Calculated properties

nickel, slab cut parallel to the (001) plane, ca. 9 Å thick, outermost nickel exchanged for iron; PBE; net magnetization 1.50 μ_B/atom
YScAl2N4 (space group Pmm2); PBE; E_f -1.32 eV/atom